First-principles data

AgBSe2 (P-1), nanosheet, 1 monolayer by HSE06+D3 -> ionization potential 6.19 eV
(010)-oriented Ba2S3SeTi surface (Immm), 7.3 Å thick layer by DFT-r2SCAN -> ionization potential 4.42 eV
Cl2GeY2 (P-3m1), nanosheet, 1 monolayer by rVV10 -> ionization potential 4.41 eV
(100)-oriented CdSe5Sn4 surface (I4/m), 18.6 Å thick layer by DFT-HSE06 -> ionization potential 4.53 eV
(001)-oriented As4PdPt surface (P21/c), 6.0 Å thick layer by DFT-PBEsol -> ionization potential 5.01 eV
yttrium bromide, neutral vacancy on the Y sublattice in a sheet, 32-atom simulation cell by DFT-PBEsol -> ionization potential 6.88 eV
(100)-oriented Ca2CdSb2 surface (Cmc21), 9.2 Å thick layer by DFT-HSE06 -> ionization potential 4.31 eV
(110)-oriented SSnTe surface (Imma), 8.3 Å thick layer by DFT-r2SCAN (remark: doubtful: this method may have relaxed the cell to another structure than the given one) -> ionization potential 5.80 eV
(100)-oriented ordered CdS0.4Te0.6 surface (Imm2), 6.6 Å thick layer by DFT-HSE06 -> ionization potential 6.02 eV
strontium dithionate (R3), nanosheet, 1 monolayer by N12-SX -> ionization potential 9.16 eV
(11-20)-oriented CuLaS2 surface (P3m1), 10.1 Å thick layer by DFT-r2SCAN -> ionization potential 4.09 eV
SrAg5Se4 (Immm), (100) surface, 8.4 Å film by DFT-PBEsol -> ionization potential 4.49 eV